Calculated properties

## initially bare TiN(100), then modified (N replaced by 3 F: 8.4 per nm²), recoil ejection of F from the surface, kick along the outward normal to the F atom, which has 1 F-Ti bond to the surface and is outermost, 0.71 nm² cell at 0 K, one trajectory after a recoil of 7.522 eV
r2SCAN molecular dynamics results
remark: the fragment may still share charge with the slab where its flight was stopped
instantaneous E_k of F in the surface-normal direction at 6.35 fs: 6.26 eV
instantaneous E_k of F in the surface-normal direction at 13.54 fs: 4.59 eV
instantaneous E_k of F in the surface-normal direction at 20.4 fs: 3.52 eV
instantaneous E_k of F in the surface-normal direction at 29.74 fs: 2.68 eV
instantaneous E_k of F in the surface-normal direction at 40.13 fs: 2.20 eV
instantaneous E_k of F in the surface-normal direction at 51.31 fs: 1.91 eV